DFT results

compound, case, functional, remark, result
amorphous In-Ga-Zn oxide (In:Ga:Zn = 1:3:2), "In atom (bonded to 6 O; 3.44 Å from the defect) at interstitial H (charge +1; as a hydroxyl; nearest metals Ga at 2.3 Å, Zn at 2.7 Å, In at 2.7 Å, Ga at 2.9 Å and In at 2.9 Å)", HSE06 on r²SCAN geometries, "such values missed their lab check, which had only other elements; a learned potential made the glass", C_Q (e²qQ/h) of ¹¹⁵In 131 MHz
amorphous In-Zn-O with In:Zn = 5:1, "In atom (bonded to 5 O; 3.69 Å from the defect) at an O vacancy (charge 0; the missing O was bonded to 3 In and 1 Zn; nearest metals In at 1.8 Å, Zn at 2.4 Å, In at 2.6 Å, In at 2.7 Å and In at 3.0 Å)", HSE06 on r²SCAN geometries, "such values missed their lab check, which had only other elements; a learned potential made the glass; it may ionize in a larger cell", C_Q (e²qQ/h) of ¹¹⁵In 157 MHz
amorphous In-Ga-Zn-O (In:Ga:Zn = 4:2:3), "In atom (bonded to 6 O; 2.77 Å from the defect) at interstitial H (charge +1; as a hydroxyl; nearest metals Zn at 2.3 Å, Zn at 2.6 Å, Zn at 2.7 Å, In at 2.8 Å and In at 2.8 Å)", r2SCAN, "such values missed their lab check, which had only other elements; a learned potential made the glass", C_Q (e²qQ/h) of ¹¹⁵In -160 MHz; quadrupole asymmetry parameter η 0.61
amorphous In-Ga-Zn-O (In:Ga:Zn = 5:1:3), "In atom (neighbours O at 2.15, 2.21, 2.22, 2.34 and 2.48 Å; H at 1.86 Å; nearest metal Zn at 3.12 Å; 1.86 Å from the defect) at an O vacancy holding one H (charge +1; as H on metal; the missing O was bonded to 3 In and 1 Zn; nearest metals In at 2.0 Å, In at 2.2 Å, Zn at 2.2 Å, In at 2.7 Å and In at 3.5 Å)", LAK on r²SCAN geometries, "such values missed their lab check, which had only other elements; a learned potential made the glass; the sign means little, as η is near 1", C_Q (e²qQ/h) of ¹¹⁵In 162 MHz; quadrupole asymmetry parameter η 1
amorphous In-Ga-Zn-O (In:Ga:Zn = 4:1:1), "In atom (neighbours O at 2.06, 2.06, 2.16 and 2.20 Å; H at 2.05 Å; nearest metal Ga at 3.23 Å; 2.05 Å from the defect) at an O vacancy holding two H (charge 0; as two H on metals; the missing O was bonded to 4 In; nearest metals In at 2.2 Å, In at 2.2 Å, In at 2.2 Å, In at 2.3 Å and In at 3.7 Å)", r2SCAN, "such values missed their lab check, which had only other elements; a learned potential made the glass; includes a lasting rearrangement of the glass", C_Q (e²qQ/h) of ¹¹⁵In 208 MHz; quadrupole asymmetry parameter η 0.81
amorphous In-Ga-Zn-O (In:Ga:Zn = 3:1:2), "In atom (bonded to 5 O; 3.09 Å from the defect) at an O vacancy (charge 0; the missing O was bonded to 3 In and 1 Zn; nearest metals Zn at 1.6 Å, In at 1.9 Å, In at 2.5 Å, In at 2.9 Å and In at 3.1 Å)", HSE06 on r²SCAN geometries, "such values missed their lab check, which had only other elements; a learned potential made the glass; it may ionize in a larger cell", C_Q (e²qQ/h) of ¹¹⁵In 301 MHz
amorphous In2O3, "In atom (bonded to 5 O; to 6 O without the defect; 3.41 Å from the defect) at interstitial H (charge -1; as a hydroxyl; nearest metals In at 2.7 Å, In at 2.9 Å, In at 2.9 Å, In at 3.0 Å and In at 3.2 Å)", LAK on r²SCAN geometries, "such values missed their lab check, which had only other elements; a learned potential made the glass; the structure isn't a minimum in HSE06; it may ionize in a larger cell; metals trap two of the electrons, and in HSE06 such forms are almost never as stable as charge +1; includes a lasting rearrangement of the glass", C_Q (e²qQ/h) of ¹¹⁵In 222 MHz
amorphous In-Ga-O with In:Ga = 1:5, "In atom (bonded to 6 O; 3.97 Å from the defect) at an O vacancy holding one H (charge +1; as H on metal; the missing O was bonded to 3 Ga; nearest metals Ga at 1.9 Å, Ga at 2.1 Å, Ga at 2.3 Å, In at 3.0 Å and Ga at 3.4 Å)", LAK on r²SCAN geometries, "such values missed their lab check, which had only other elements; a learned potential made the glass", C_Q (e²qQ/h) of ¹¹⁵In -200 MHz
amorphous In-Ga-Zn-O (In:Ga:Zn = 2:2:1), "In atom (bonded to 6 O; 3.47 Å from the defect) at interstitial H (charge +1; as a hydroxyl; nearest metals Ga at 2.3 Å, Ga at 2.5 Å, Ga at 2.6 Å, In at 2.7 Å and In at 3.5 Å)", HSE06 on r²SCAN geometries, "such values missed their lab check, which had only other elements; a learned potential made the glass; includes a lasting rearrangement of the glass", C_Q (e²qQ/h) of ¹¹⁵In -210 MHz
amorphous InGaZnO₄ quenched at 270 K/ps, "In atom (bonded to 6 O; 3.70 Å from the defect) at an O vacancy (charge +2; the missing O was bonded to 3 In and 1 Ga; nearest metals In at 2.2 Å, In at 2.3 Å, Ga at 2.3 Å, In at 2.7 Å and In at 3.4 Å)", r2SCAN, "such values missed their lab check, which had only other elements; a learned potential made the glass; the structure isn't a minimum in HSE06; the sign means little, as η is near 1", C_Q (e²qQ/h) of ¹¹⁵In 282 MHz; quadrupole asymmetry parameter η 0.98
amorphous In-Ga-Zn oxide (In:Ga:Zn = 1:2:1), "In atom (bonded to 6 O at 2.07 to 2.47 Å), defect-free, quenched sample 3", r²SCAN with semicore states, "such values missed their lab check, which had only other elements; a learned potential made the glass; the sign means little, as η is near 1", C_Q (e²qQ/h) of ¹¹⁵In 261 MHz
amorphous In-Ga oxide (In:Ga = 1:1), "In atom (bonded to 5 O; 3.92 Å from the defect) at an O vacancy holding one H (charge +1; as H on metal; the missing O was bonded to 1 In and 3 Ga; nearest metals Ga at 1.8 Å, In at 2.0 Å, Ga at 2.5 Å, Ga at 2.7 Å and Ga at 3.0 Å)", r2SCAN, "such values missed their lab check, which had only other elements; a learned potential made the glass", C_Q (e²qQ/h) of ¹¹⁵In 315 MHz; quadrupole asymmetry parameter η 0.64